MnPt<sub>7</sub> in I4/mmm; PBEsol; electronic density of states near the Fermi level (within about 0.4 eV): 1.129 states/eV per atom; largest single-site spin moment (m<sub>max</sub>): 3.826 μ_B
Ca2Rh in Pnma; PBEsol; electronic density of states near the Fermi level (within about 0.4 eV): 0.494 states/eV per atom; G<sub>H</sub>: 17.25 GPa; Hill Young's modulus E<sub>H</sub>: 46.26 GPa; relative energy E<sub>rel</sub> (reference: Fm-3m structure): -85.24 meV atom⁻¹; Poisson's ratio ν<sub>H</sub> in the Hill approximation: 0.340; longitudinal wave velocity of the polycrystalline aggregate: 4.126 km/s
MgCu<sub>2</sub>GeTe<sub>4</sub> in Amm2; PBEsol+D3(BJ); electronic density of states near the Fermi level (within about 0.4 eV): 0.419 states/eV per atom
RhSn<sub>4</sub> in P3<sub>1</sub>21, +2% biaxial strain parallel to (11-20); PBEsol; electronic density of states near the Fermi level (within about 0.4 eV): 0.351 states/eV per atom; energy difference ΔE with respect to the unstrained lattice: 7.723 meV atom⁻¹; average in-plane stress (tensile positive): 2.635 GPa
Au<sub>8</sub>Ag<sub>3</sub> in C2/m, +3% (001) biaxial strain, out-of-plane dimension fixed; HSE06; electronic density of states near the Fermi level (within about 0.4 eV): 0.228 states/eV per atom
YCoNi<sub>3</sub>Sn<sub>6</sub> in Cm, -2% biaxial strain parallel to (001); BLYP; electronic density of states near the Fermi level (within about 0.4 eV): 0.584 states/eV per atom
NiTi in P-3, strained +1.12% in shear between [0001] and [1-100]; HISS; electronic density of states near the Fermi level (within about 0.4 eV): 0.613 states/eV per atom
MoRu<sub>4</sub>Al<sub>3</sub> in Cmmm, Cmmm site ordering, fraction of unlike pairs = 42%; SCAN+rVV10; electronic density of states near the Fermi level (within about 0.4 eV): 0.317 states/eV per atom
Sn<sub>9</sub>Si<sub>2</sub>C in P3m1; PBEsol; electronic density of states near the Fermi level (within about 0.4 eV): 0.224 states/eV per atom
Mg3CdHf4Ni6 in Pm; MS1 (remark: doubtful: the average over energy may be far from the value at the Fermi level itself, and can even change the other way); electronic density of states near the Fermi level (within about 0.4 eV): 0.651 states/eV per atom
Ti<sub>6</sub>AlGa<sub>2</sub>N<sub>3</sub> in C2/m, C2/m site ordering, fraction of unlike pairs = 33%; HSE12s; electronic density of states near the Fermi level (within about 0.4 eV): 0.341 states/eV per atom
Pb<sub>2</sub>V<sub>3</sub>O<sub>8</sub> in C2/m; PBEsol; electronic density of states near the Fermi level (within about 0.4 eV): 0.567 states/eV per atom; spin polarization near the Fermi level: 87.78 %; largest single-site spin moment (m<sub>max</sub>): 0.797 μ_B